{"compound": "Ca1 In2 Zn2", "space_group": "I4/mmm", "method": "r²SCAN", "shear modulus [GPa]": 28.0, "Young's modulus [GPa]": 72.0, "Poisson ratio": 0.29, "density [g/cm³]": 5.97, "hydrostatic bulk modulus [GPa]": 55.5, "universal anisotropy index": 0.25}
{"compound": "LaPdSb2", "space_group": "P4/nmm", "method": "r2SCAN+rVV10", "unscreened plasma energy of free electrons [eV]": 3.82, "least unscreened plasma energy over polarisations [eV]": 1.99, "plasmonic quality −ε1/ε2 at 633 nm": 0.09, "sunlight absorbed by an opaque piece [%]": 43, "daylight through a 10 nm film [%]": 37, "mean interband ε2 from 800 to 2500 nm": 33}
{"compound": "Cr1 Mn1 V2", "space_group": "Fm-3m", "method": "r²SCAN", "magnetic moment [μB per atom]": 0.15}
{"compound": "Mg1 Ni8 Sn4 Sr1", "space_group": "I422", "method": "r²SCAN", "permittivity at 633 nm (ε1)": -1.8, "permittivity at 633 nm (ε2)": 11}
{"compound": "Na1 O3 Rb1 Sn1", "space_group": "C2/c", "method": "r²SCAN", "electron effective mass [electron masses]": 0.41}
{"compound": "Co2 La6 Pt1", "space_group": "P-31m", "method": "r2SCAN+rVV10", "unscreened plasma energy of free electrons [eV]": 3.14, "least unscreened plasma energy over polarisations [eV]": 3.07, "lowest plasmon [eV]": 10.59, "plasmonic quality −ε1/ε2 at 633 nm": 0.23, "sunlight absorbed by an opaque piece [%]": 40, "daylight through a 10 nm film [%]": 28}
{"compound": "Bi1 S8 Ti4", "space_group": "C2", "method": "r²SCAN", "mean Bader basin volume (Bi) [Å³]": 22.2, "mean Bader basin volume (Ti) [Å³]": 9.3, "mean Bader basin volume (S) [Å³]": 27.3}
{"compound": "Co1 Pd9 Zn2", "space_group": "P4/mmm", "method": "r²SCAN", "nearest neighbours (Co–Pd) [Å]": 2.72, "nearest neighbours (Pd–Pd) [Å]": 2.72, "nearest neighbours (Pd–Zn) [Å]": 2.72}
{"compound": "In2 Mg1 Ni2", "space_group": "P-3m1", "method": "r²SCAN", "nearest neighbours (Ni–In) [Å]": 2.56, "nearest neighbours (Mg–Ni) [Å]": 2.62}
{"compound": "Al1 Ba1 Ca1 Mg1", "space_group": "F-43m", "method": "r²SCAN", "electrons per atom (filled shells, Ba 5p)": 6.0, "band centre from the Fermi level (filled shells, Ba 5p) [eV]": -13.61, "electrons per atom (filled shells, Al 3p)": 3.4, "band centre from the Fermi level (filled shells, Al 3p) [eV]": -0.95}
{"compound": "Al1 In1 Se2 Te2 Zn1", "space_group": "C2", "method": "r2SCAN+rVV10", "quadrupole coupling size (In) [MHz]": 35.7, "highest NQR line (In) [MHz]": 5.79, "field gradient Vzz (Al) [×10²¹ V/m²]": -0.38, "field gradient's asymmetry (Al)": 0.17, "quadrupole coupling size (Al) [MHz]": 1.33, "highest NQR line (Al) [MHz]": 0.397}
{"compound": "Cu10 Si3", "space_group": "P63/m", "method": "r²SCAN", "wavelength (dip in reflectance) [nm]": 420, "reflectance (dip in reflectance) [%]": 50}
{"compound": "F6 Ga1 Sr1 Tl1", "space_group": "P312", "method": "HSE", "theoretical least direct gap [eV]": 6.34, "theoretical band gap with spin-orbit coupling [eV]": 5.98, "theoretical least direct gap with spin-orbit coupling [eV]": 6.13}
{"compound": "Al1 Ga1 Ni6", "space_group": "P4/mmm", "method": "r²SCAN", "absorption of a small sphere in water (400 to 700 nm) [μm²/μm³]": 17, "absorption of a small sphere in water (700 to 1350 nm) [μm²/μm³]": 3.0}
{"compound": "AgSn4Te5", "space_group": "I4/mmm", "method": "r2SCAN+rVV10", "shear modulus [GPa]": 22.1, "Young's modulus [GPa]": 57.8, "Poisson ratio": 0.31, "density [g/cm³]": 6.77, "hydrostatic bulk modulus [GPa]": 49.3, "universal anisotropy index": 2.5}
{"compound": "Ba1 Bi1", "space_group": "P63/mmc", "method": "r2SCAN+rVV10", "remark": "metallic, and in good metals electrons carry most of the heat", "bulk over shear modulus": 1.89, "longitudinal sound speed [km/s]": 2.83, "transverse sound speed [km/s]": 1.57, "mean sound speed [km/s]": 1.75, "Debye temperature [K]": 147, "minimum lattice thermal conductivity [W/(m K)]": 0.26}